First-principles data

[r2SCAN+rVV10 on rescaled r2SCAN geometries] trigonal Ni2Al3 (P-3m1), S interstitial defect, energetically preferred kick-out site, S on the Ni site with the Ni atom pushed off-lattice, S coordinated by 7 Al, H2S as S source, H2 as by-product (remark: not checked against measurements; the lowest interstitial has a host atom off its site, which may take a high barrier to reach; in the undisturbed crystal it would dissolve less, bind to vacancies more strongly and perhaps move faster): solution energy without ZPE correction = 1.34 eV, dissolution energy with r2SCAN zero-point correction = 1.25 eV
[r²SCAN] cubic TaC (Fm-3m), Fe incorporated on the Ta sublattice, element-rich limits at μi = μi(pure element) or where a vacancy formation energy reaches zero, other compounds neglected (remark: not checked against measurements): Fe impurity formation energy in the Ta-rich limit, referenced to bulk Fe = 1.96 eV, Fe impurity formation energy in the C-rich limit, referenced to bulk Fe = 1.33 eV
[PBEsol on r2SCAN geometries] VN (P-6m2), Sn on N's site, rich limits set by the pure elements or spontaneous vacancies, ignoring other compounds (remark: not checked against measurements): Sn impurity formation energy in the V-rich limit, referenced to bulk Sn = 9.94 eV, Sn impurity formation energy in the N-rich limit, referenced to bulk Sn = 12.70 eV
[r²SCAN] HfC (Fm-3m), interstitial F, most stable site, F takes a site of C and pushes that atom out, F next to 6 Hf and 1 C, host C displaced off the lattice sites, F taken from HF with release of H2 (remark: not checked against measurements): solution energy without ZPE correction = 2.97 eV, heat of solution with zero-point correction = 2.91 eV